Computed values

Within HSE, cubic ordered MgCd0.25Hg0.75LaIn in P-43m, no. 215 (on the lattice of Mg4La4Zn3CdIn4) (remark: doubtful: differences from other cells or methods may come from unequal k-meshes, smearings or other settings) is found to have a G_VRH of 16.40 GPa, a Young's modulus (Voigt–Reuss–Hill average) of 45.21 GPa, a C11 of 76.60 GPa, a C12 of 54.30 GPa and a C44 of 21.25 GPa.
cubic neptunium monosulfide (NpS) in Fm-3m, no. 225 was studied in PET-OMat-S (machine-learned potential), where its G_VRH equals 44.00 GPa, its Young's modulus (Voigt–Reuss–Hill average) equals 112.4 GPa, its C11 equals 230.4 GPa, its C12 equals 11.25 GPa, its C44 equals 21.29 GPa and its Poisson's ratio (Hill) equals 0.278.